Simulation summary

Task: estimate the PET-OMat-S (machine-learned potential) result for orthorhombic ordered BaZr0.5Ti0.5Se3 (Pmm2) (6 GPa).
Answer: volume 25.6 Å³ per atom

Q: What does GGA-PBE give for orthorhombic GeSi2O6 (C222)?
A: The volume is 14.9 Å³ per atom.